First-principles data

Cu3Au-type PtNi3 was studied in rSCAN, where its magnetization M equals 0.69 Bohr magnetons per atom. In the lab, it shows a saturation moment per atom of 0.415 μB (Cu3Au type, 0 K, ordered state).

Within AM05, Zr2VAl3 (R-3m, No. 166) is found to have a magnetization M of 0.00 Bohr magnetons per atom.

nickel carbodiimide (R-3m, No. 166) (-1.5% biaxial strain in the (0001) plane) was studied in GAM, where its magnetization M equals 0.00 Bohr magnetons per atom.

Within MGGAC, FePtNi10 (C2/m, No. 12) (-2.4% uniaxial strain along [010], other dimensions held) is found to have a magnetization M of 0.90 Bohr magnetons per atom.

gamma′-TiCo3 (+2.4% biaxial strain in the (110) plane) was studied in WC, where its magnetization M equals 0.68 Bohr magnetons per atom.

Mo2Sn2PtS10 (P-3m1, No. 164) was studied in rev-vdW-DF2, where its magnetization M equals 0.00 Bohr magnetons per atom.

VCrPt4 (Pmmm) was studied in v2-sregTM, where its magnetization M equals 0.28 Bohr magnetons per atom.

Within r²SCAN+SOC, Sc2CoPd (P4/mmm, No. 123) is found to have a magnetization M of 0.20 Bohr magnetons per atom.